Calculated properties

[PBEsol] CrMnV2 (Fm-3m), (110) surface plane, 8.1 Å thick film: density of states within about 0.2 eV of the Fermi level = 1.020 states/eV per atom
[BEEF-vdW] Ga2In2La3 (C2/m): density of states within about 0.2 eV of the Fermi level = 0.861 states/eV per atom
[r2SCAN] N5Nb2Zr3 (C2/m): density of states within about 0.2 eV of the Fermi level = 0.304 states/eV per atom
[HSE06] BaSnBi2, (001) film, about 9 Å thick (on the ordered crystal's own axes): density of states within about 0.2 eV of the Fermi level = 0.433 states/eV per atom
[r2SCAN+rVV10] HfSeTa (P4/nmm): density of states within about 0.2 eV of the Fermi level = 0.564 states/eV per atom
[r2SCAN+D3(BJ)-ATM] AuIn4Pd (P4/mmm), (101) surface plane, 14.9 Å thick film: density of states within about 0.2 eV of the Fermi level = 0.410 states/eV per atom
[HSE06] Nb3Pd (Cmmm): density of states within about 0.2 eV of the Fermi level = 0.674 states/eV per atom, mean Fermi velocity = 5.677 10⁵ m/s
[TM] CoNi3Pt (I4mm): density of states within about 0.2 eV of the Fermi level = 1.352 states/eV per atom, spin polarisation near the Fermi level = -72.61 %, largest spin moment on one atom = 1.804 μB